KHfO3(0 1 0) surface [C2/c], 11.4 Å film
functional: DFT-HSE06
calculated energy gap: 0.97 eV

In7P2Sb5 [Cm], neutral v_{Sb} defect (site 1 of 5), 42-atom cell
functional: MS1
calculated electronic gap between occupied and empty levels: 0.000 eV